Calculated properties

TPSSh predicts that InGaAl2N3P (space group Imm2) (remark: doubtful: it includes the strain energy of another functional's geometry) has a ΔE relative to the Cm configuration of 7.072 meV per atom.